Computed values

* ordered In₀.₅Al₀.₅Cl₃ (space group C2, no. 5): HSE06+D3 shortest distance from Cl to its first shell of neighbours 2.326 Å, longest distance from Cl to its first shell of neighbours 2.524 Å